{"compound": "GeCu", "space_group": "P6_3/mmc, No. 194", "method": "M06-SX", "calculated band gap [eV]": 0.00}
{"compound": "PtSeS", "space_group": "P2/m", "method": "HSE06+D3(BJ)", "calculated band gap [eV]": 0.58}
{"compound": "Sc2PtAg", "space_group": "P4/mmm", "system": "on the lattice of Sc2NiAg", "method": "PBEsol", "calculated band gap [eV]": 0.00}
{"compound": "InGeTe3", "space_group": "P-31m, No. 162", "method": "DD-RSH-CAM", "calculated band gap [eV]": 1.09}
{"compound": "Nb2MoRu9", "space_group": "P-3m1", "method": "mBEEF", "calculated band gap [eV]": 0.00}
{"compound": "Ba4N2FI", "space_group": "R-3m", "method": "PBEsol0", "calculated band gap [eV]": 2.51}
{"compound": "Y2Cu3In", "space_group": "Cm", "method": "r2SCAN", "calculated band gap [eV]": 0.00}
{"compound": "SnBaSb2O8", "space_group": "P-3m1, No. 164", "method": "HISS+SOC", "calculated band gap [eV]": 4.04}
{"compound": "zinc selenide (ZnSe)", "space_group": "P4_2/mnm, No. 136", "method": "PBEsol", "calculated band gap [eV]": 1.39, "expt.": "ZnSe (F-43m): band gap 2.6 eV (300 K)"}
{"compound": "manganese gallium nitride (Mn3GaN)", "space_group": "P-4m2, No. 115", "system": "fixed Mn3AgN cell", "method": "PBEsol+DMFT", "calculated band gap [eV]": 0.00}
{"compound": "CrCe3N", "space_group": "Pm-3m, No. 221", "system": "fixed Ce3AlN cell", "method": "PBEsol+SOC", "calculated band gap [eV]": 0.00}
{"compound": "ZnZr2C", "space_group": "P6_3/mmc, No. 194", "method": "HSE06", "calculated band gap [eV]": 0.00}
{"compound": "TiRuAl2", "space_group": "F-43m", "method": "HSE06", "calculated band gap [eV]": 0.86}
{"compound": "MgBaO2", "space_group": "P4/nmm, No. 129", "method": "HSE06", "calculated band gap [eV]": 4.06}
{"compound": "HfAg5", "space_group": "P4/mmm", "method": "HISS", "calculated band gap [eV]": 0.00}
{"compound": "Mo2W3Ta2", "space_group": "R-3m, No. 166", "method": "HISS", "calculated band gap [eV]": 0.00}